Calculated properties

tetragonal HfGeN<sub>2</sub>O [I4mm] by PBEsol -> K<sub>0</sub> 149 GPa
mu-phase Ni<sub>6</sub>Ta<sub>7</sub> by vdW-DF3-opt1 -> volume 14.1 Å³ per atom
orthorhombic Ni<sub>6</sub>Pd<sub>5</sub>Mn [Pmm2] by r2SCAN -> computed band gap 0.00 eV
rhombohedral Sn<sub>2</sub>TiS<sub>6</sub> [R-3] by rVV10 -> single-crystal elastic constant C33 32.56 GPa, single-crystal elastic constant C44 9.47 GPa, Poisson's ratio from the Hill-averaged bulk and shear moduli 0.285
rhombohedral SrBaPCl [R3m] by optB88-vdW -> volume 32.4 Å³ per atom
PbZn3S2Se2 [Pmm2] by PBEsol -> lowest optical-branch frequency at the BZ center (negative for an imaginary mode) 14.03 cm-1, mean electronic dielectric constant ε<sub>∞</sub> 7.711, polarization-averaged long-wavelength refractive index 2.777
trigonal Al<sub>2</sub>Pt<sub>6</sub>Ni<sub>3</sub>Ir [P3m1] by r2SCAN -> computed band gap 0.00 eV
Au6Si [R-3m] by PBEsol -> volume 16.8 Å³ per atom
trigonal AlSiSb [P3m1], (11-20) biaxial strain, ε = -1.5% by M06-2X -> computed min. direct gap 2.427 eV
orthorhombic Ag<sub>3</sub>Cu<sub>2</sub>Mn<sub>3</sub> [Immm] by PBEsol -> E<sub>f</sub> 0.30 eV/atom
Zr3Au2In [P4/mmm], -1% uniaxial strain along [001] by PBEsol (remark: doubtful) -> strain-induced change in total energy 0.254 meV per atom
tetragonal AlNiCo<sub>2</sub> [P4/mmm] by r2SCAN -> density ρ 7.509 g cm⁻³, mean distance to the closest neighbouring atom 2.425 Å, lattice constant a 3.429 Å, lattice constant c 3.829 Å, Al-site bond length averaged over the 12 nearest neighbours 2.521 Å